## tetragonal dimagnesium germanide (P4/nmm, no. 129), Cd at the Mg position (12-fold site), 1 in 16
PBEsol results
energy of substitution: 0.34 eV

## chalcostibite copper antimony disulphide, Ga at the Sb position, 1 in 8
PBEsol results
energy of substitution: -0.38 eV